First-principles data

[transition-state theory on rev-vdW-DF2//r²SCAN+rVV10] OH-terminated amorphous TiO2 (4.1 OH nm⁻²), reaction O-[C3H9Si]* + Hf(NMe2)4 → O-Hf(NMe2)3* + [C3H9Si]NMe2 (Hf(NMe2)4 = tetrakis(dimethylamido)hafnium) at a full inhibitor layer of (dimethylamino)trimethylsilane (bound by SiMe3(NMe2) + H* → SiC3H9* + C2H7N; 3.4 per nm²), 10 Pa gas pressure, 1.46 nm² cell (remark: not checked against measurements; from a constrained structure, not a true saddle; one patch of a glass that a learned potential made; with estimated vibrations): Arrhenius activation energy for reaction from the adsorbed state (250 °C) = 1.57 eV, log10(k/s⁻¹) from the adsorbed state at 250 °C = -5.9, lg(k_rev/s⁻¹), T = 250 °C = 2.7, log10 of the reactive sticking probability at 250 °C = -20.6
[transition-state theory on ωB97M-V//r²SCAN+rVV10] amorphous Si3N4 surface with 4.3 NH2 nm⁻² and 4.3 NH nm⁻², reaction N-H* + Ru(EtCp)(dmpd) → N-Ru(EtCp)* + Hdmpd (Ru(EtCp)(dmpd) = (2,4-dimethylpentadienyl)(ethylcyclopentadienyl)ruthenium), 10 Pa gas pressure, 1.16 nm² cell (remark: r2SCAN+rVV10 missed its lab check on sticking probabilities; crowded by its periodic images; its edge-sharing tetrahedra may be unusually reactive; one patch of a glass that a learned potential made; the saddle may be that of another motion; the slab has a lower form): Arrhenius activation energy for reaction from the adsorbed state (250 °C) = 1.56 eV, log10(k/s⁻¹) from the adsorbed state at 250 °C = -1.5, lg(k_rev/s⁻¹), T = 250 °C = 7.5, base-10 logarithm of the per-site forward rate in s⁻¹ at 250 °C, assuming no reverse reaction = -6.0
[transition-state theory on rev-vdW-DF2//r²SCAN+rVV10] θ-TaN(0001), with a full layer of NH in the places of the next N, reaction N-H* + HfCl4 → N-HfCl3* + HCl, 10 Pa gas pressure, 0.89 nm² cell (remark: this method missed its lab check on sticking probabilities; its electronic state is in doubt): Arrhenius activation energy for reaction from the adsorbed state (250 °C) = 0.29 eV, log10(k/s⁻¹) from the adsorbed state at 250 °C = 10.3, lg(k_rev/s⁻¹), T = 250 °C = 7.0, log10 of the reactive sticking probability at 250 °C = 0.0
[transition-state theory on optB88-vdW//r²SCAN+rVV10] bare TiN(100), reaction MoCl5 → MoCl4* + Cl* at a full inhibitor layer of trimethoxy(phenyl)silane (bound by SiPh(OMe)3 → SiC8H11O2* + CH3O*; 1.1 per nm²), less one molecule per cell,, 1.78 nm² cell, gas at 10 Pa (remark: not checked against measurements; with estimated vibrations): Arrhenius activation energy for reaction from the adsorbed state (400 °C) = 0.80 eV, log10(k/s⁻¹) from the adsorbed state at 400 °C = 7.2, lg(k_rev/s⁻¹), T = 400 °C = 5.2, base-10 logarithm of the per-site forward rate in s⁻¹ at 400 °C, assuming no reverse reaction = 4.1
[transition-state theory on rev-vdW-DF2//r²SCAN+rVV10] bare W(110), reaction HfCpCl3 → C5H4Cl3Hf* + H* (by C-H scission; HfCpCl3 = trichloro(cyclopentadienyl)hafnium) at a full inhibitor layer of bis(dimethylamino)dimethylsilane (bound by SiMe2(NMe2)2 → SiC4H12N* + C2H6N*; 1.3 per nm²), 1.48 nm² cell, gas at 10 Pa (remark: not checked against measurements; the inhibitors move aside, over an unknown barrier; with estimated vibrations): Arrhenius activation energy for reaction from the adsorbed state (250 °C) = 1.45 eV, log10(k/s⁻¹) from the adsorbed state at 250 °C = -1.7, lg(k_rev/s⁻¹), T = 250 °C = 5.4, log10 of the reactive sticking probability at 250 °C = -16.0
[transition-state theory on r²SCAN+rVV10] bare Cu(111) slab, reaction C2H5* + H2 → C2H6 + H* at a full inhibitor layer of iodoethane (bound by EtI → C2H5* + I*; 2.7 per nm²), 10 Pa gas pressure, 1.48 nm² cell (remark: this method missed its lab check on layers' densities and losses): Arrhenius activation energy for reaction from the adsorbed state (250 °C) = 0.44 eV, log10(ν / s⁻¹) of the reaction out of the adsorbed state at 250 °C = 10.0, log10(k/s⁻¹) from the adsorbed state at 250 °C = 5.7, lg(k_rev/s⁻¹), T = 250 °C = -4.3, kB T² d ln k_des/dT for the gaseous product at 250 °C = 0.26 eV, log10(ν_des / s⁻¹) of the gaseous product at 250 °C = 13.6
[transition-state theory on rev-vdW-DF2//r²SCAN+rVV10] a-MoO3 surface (4.1 OH nm⁻²) representing the native oxide of molybdenum, reaction [C2H5O]* + MoCl5 → Cl* + [C2H5O]MoCl4 at a full inhibitor layer of ethanol (bound by EtOH + OH* → C2H5O* + H2O; 3.4 per nm²), 10 Pa gas pressure, 1.46 nm² cell (remark: not checked against measurements; from a constrained structure, not a true saddle; one patch of a glass that a learned potential made; the products lie above the transition state; with estimated vibrations): Arrhenius activation energy for reaction from the adsorbed state (400 °C) = 0.72 eV, log10(k/s⁻¹) from the adsorbed state at 400 °C = 7.8, log10 of the reactive sticking probability at 400 °C = -0.9
[transition-state theory on r²SCAN+rVV10] bare C54-TiSi2(001), reaction MoCl5 → MoCl4* + Cl* at a full inhibitor layer of (dimethylamino)trimethylsilane (bound by SiMe3(NMe2) → SiC3H9* + C2H6N*; 1.3 per nm²), 1.57 nm² cell, gas at 10 Pa (remark: not checked against measurements; from a constrained structure, not a true saddle; the slab has a lower form; with estimated vibrations): Arrhenius activation energy for reaction from the adsorbed state (400 °C) = 1.54 eV, log10(ν / s⁻¹) of the reaction out of the adsorbed state at 400 °C = 13.2, log10(k/s⁻¹) from the adsorbed state at 400 °C = 1.7, base-10 logarithm of the per-site forward rate in s⁻¹ at 400 °C, assuming no reverse reaction = 1.6